Calculated properties

With derived from the RPA on formation and cohesion (on PBEsol's orbitals), we obtain for ScCuSi (P-62m) a heat of formation per weight by the RPA of 1.403 kJ/g. Calculations on FeB-type NiY with derived from the RPA on formation and cohesion (on PBEsol's orbitals) yield a heat of formation per weight by the RPA of 0.489 kJ/g.